DFT results

When [In(CHN₄)(H₂O)₅]²⁺(aq) (octahedral, singlet, ligand bound by 1 ring N; ligand, in any protonation state: tetrazolate) is calculated with B3LYP-D4/C-PCM with 12 explicit outer waters, the ⟨r(In–N_ring)⟩ is 2.204 Å, the average In–O distance to the coordinated water molecules is 2.210 Å, the total number of HBs donated to the outer solvating waters is 10 and the total number of HBs accepted from the outer solvating waters is 2.
When W-O bond breaking by H₃PO₄(aq) in WO₃ modeled as a WO₂(OH)-OWO₂OH cluster (3 further explicit waters, etchant at 1 mol/L, a path on which the metal first binds the new group) is calculated with ωB97M-V/SMD//B3LYP-D4 (remark: this method missed its lab check; rough, as its top isn't a saddle; the metal has fewer neighbors than in many solids, so may react far more easily than its film; the metal may hold too few waters; ωB97M-V's barriers on metals are below measured ones; forms with a further bridge, which can be much lower, were left out), the electronic part (gas phase) of the Gibbs activation barrier at 25 °C is 98.4 kJ/mol, the implicit solvation term in ΔG‡ (25 °C) is -51.1 kJ/mol, the ΔZPE term of the free-energy barrier ΔG‡ at 25 °C is -3.1 kJ/mol, the thermal enthalpy component of the free energy barrier at 25 °C is -0.6 kJ/mol and the −TΔS contribution to ΔG‡ at 25 °C is -0.3 kJ/mol.
We ran r²SCAN on a regular O atom near the interface of amorphous Al2O3 on ZnO(11-20) (2.3 Å into the amorphous Al2O3 from interface 2, total charge +1, reaction: O-H → H on another O, sought towards the channel's middle) (remark: one path at one site in one model; an end point may not be fully relaxed; only H's modes are counted, with one too many at the saddle; not checked against measurements) and found that its ZPE(TS) − ZPE(initial state), H isotope is -0.006 eV, its ZPE correction to the forward barrier (D) is -0.004 eV, its ΔE_ZPE,rev (H) is -0.020 eV, its ZPVE correction to the reverse reaction barrier with D is -0.014 eV, its reaction-energy shift from zero-point motion for ¹H is 0.014 eV and its change in reaction energy due to zero-point energy, deuterated is 0.010 eV.
We ran HSE06-D3(BJ)//r2SCAN+rVV10 on the reaction Al(CH3)3(g) → Al(CH3)2* + CH3* (dissociative adsorption) at the two atoms of one dimer (bare As and bare As) on clean GaAs(001)-β2(2×4) (the dimer is a top one, 2.55 nm² cell) (remark: r2SCAN+rVV10 missed its lab check on barriers; a higher saddle may lie on the way) and found that its transition-state energy relative to the adsorbed state is 1.90 eV, its ΔETS with reactants at infinite separation as reference is 0.55 eV and its reverse activation energy is 2.09 eV.
We ran HSE06-D3//r2SCAN+rVV10 on O2 adsorbed on amorphous SiO2 with 2.1 OSiMe3 and 2.1 OH per nm² (coverage 0.69 per nm², intact) (remark: not checked against measurements; one small patch, and a learned potential made the glass; the surface is metastable, as it has a lower form; at best metastable, as a reacted form is lower in r2SCAN+rVV10) and found that its adsorption energy, negative when adsorption is favourable is -0.15 eV.
We ran ωB97M-V/SMD//B3LYP-D4 on the Si–Cl bond-breaking reaction of SiH₃-Cl with HF in water (3 further explicit waters, etchant at 1 mol/L, associative path) (remark: this method missed its lab check) and found that its free energy of the pre-reaction complex with respect to the isolated reactants at 25 °C is 23.9 kJ/mol, its first transition-state Gibbs energy referenced to infinitely separated reactants (silicon–fluorine bond formation and 2 hydrogen transfers, 25 °C) is 27.5 kJ/mol, its ΔGIM relative to the sum of the isolated reactants (adduct intermediate, T = 25 °C) is 11.3 kJ/mol and its G(product complex) − G(separated reactants) at 25 °C is -9.3 kJ/mol.
We ran ωB97M-V//r2SCAN+rVV10 with a CCSD(T) cluster correction on the etch step (*N)2(*NH)SiF + HF(g) + H2O(g) → (*N)(*NH)SiF2 + *NH + H2O(g) (HF breaking the Si-N back bond (to *N), with H2O as the proton's relay) on β-Si3N4(0001) with 6.0 OH and 6.0 NH per nm² (1.50 nm² cell) (remark: not checked against measurements; the surface is metastable, as it has a lower form) and found that its combined adsorption energy of the two reactant molecules before reaction (negative = exothermic) is -1.01 eV, its ΔEr from isolated reactants to desorbed products is 0.00 eV and its energy of the adsorbed products relative to the separated reactants, before desorption is -0.51 eV.
We ran HSE06 on r2SCAN geometries on Ge (Fd-3m) doped with 0.781 at.% substitutional Bi (3.4×10²⁰ cm⁻³) (periodic array of neutral dopants, at the undoped r2SCAN lattice, no spin-orbit coupling, conduction band edge taken at L) (remark: this method missed its lab check; the band edge that is followed isn't the host's outermost in this method) and found that its calculated carrier-induced bandgap shift at matched electron density (undoped host, uniform neutralising background) is -0.015 eV.
When gaseous GaF3(NCMe)⁻ (doublet, anion of: (acetonitrile)trifluorogallium) is calculated with ωB97X-D3(BJ), the distance from central Ga to ligand F is 1.797 Å, the Ga–N interatomic distance is 1.909 Å, the narrowest F–Ga–F angle is 108 °, the widest F–Ga–F angle is 109 °, the minimum F-Ga-N angle is 108 ° and the ∠(F–Ga–N)_max is 114 °.
We ran dielectric-dependent range-separated hybrid r2SCAN on Ru adsorbed on free-standing single-layer 2H-MoS₂ (remark: such values missed their lab check) and found that its donor level (+/0) above Ev is 1.16 eV, its donor level (+/0) below Ec is 1.60 eV, its defect level ε(+1/0) with respect to the vacuum level is -5.50 eV, its acceptor level (0/-) above Ev is 2.21 eV, its acceptor level (0/-) below Ec is 0.54 eV and its defect level ε(0/-1) with respect to the vacuum level is -4.45 eV.
We ran r2SCAN+rVV10 on pseudomorphic Ti on Rh(111) (1 monolayer) (remark: the slab's magnetism may be an artefact) and found that its Φ is 4.38 eV, its minimum first-layer–substrate Rh distance is 2.64 Å, its Bader charge per atom in the first layer is 0.49 e, its abs(ms) per atom in the topmost layer, Hirshfeld partitioning is 1.26 μ_B and its surface d-band center vs. EF, top layer is 1.32 eV.
We ran transition-state theory on HSE06-D3(BJ)//r2SCAN+rVV10 on the etch step CHF3(g) → CHF2 (on 1 Mg and 1 O) + F (on 1 Mg) (CHF3 breaking its C-F bond) on adsorbate-free MgO(100) (1.41 nm² cell) (remark: not checked against measurements) and found that its log base 10 of the number of barrier crossings per second per open site from the gas at 25 °C and 1 Torr is -39.9, its log base 10 of the number of barrier crossings per second per open site from the gas at 250 °C and 1 Torr is -21.9, its log base 10 of the number of barrier crossings per second per open site from the gas at 600 °C and 1 Torr is -12.2, its log10(k/s⁻¹) for barrier crossing from the adsorbed state at 25 °C is -33.7, its log10(k/s⁻¹) for barrier crossing from the adsorbed state at 250 °C is -13.9 and its log10(k/s⁻¹) for barrier crossing from the adsorbed state at 600 °C is -3.2.
We ran r2SCAN+rVV10 on r2SCAN geometries on an extra Cu atom in organosilicate glass (SiCOH) with two methyl groups to three Si (charge -1, Fermi level at mid-gap, mean over cells' lowest sites) (remark: not checked against measurements; the glass is a bond-switching model) and found that its dissolution energy relative to bulk Cu is 4.20 eV and its insertion energy relative to an isolated Cu atom is 0.07 eV.
We ran one-shot HSE06 on r2SCAN+rVV10 orbitals and geometries on a t-Hf₀.₅Zr₀.₅O₂ (101) slab in vacuum (P42/nmc, 6 cation layers) (indexed on a 3.6 × 3.6 × 5.2 Å cell, Hf and Zr in alternate planes, bare, doped with 2 La for Hf and 1 O vacancy per 45 Å² cell, dopants in the second cation layer) (remark: not checked against measurements; the doped film is only metastable) and found that its ΔE_sol(La) (hex. La₂O₃ in, monoclinic HfO₂ out) is -0.505 eV per La.
When an O atom (bonded to 3 In and 1 Zn at 1.89 to 2.39 Å) in amorphous In-Zn oxide (In:Zn = 1:1) (defect-free, quenched sample 4) is calculated with r2SCAN with semicore states (remark: such values missed their lab check; a learned potential made the glass), the NQCC C_Q for ¹⁷O is 2.36 MHz.
When In-doped rutile TiO₂ with 2 In replacing Ti and 2 interstitial Li per 8 formula units (lowest arrangement found, stress-free, space group C2, the ideal rutile cell's axes a ≤ b) is calculated with GGA-PBEsol (remark: not checked against measurements; the cell is polar, so this may be a frozen ferroelectric's response; undoped rutile TiO2 comes out much too soft; includes local shifts around the defects), the ionic polarisation (point-charge model, formal valences) is 6.2 μC cm⁻².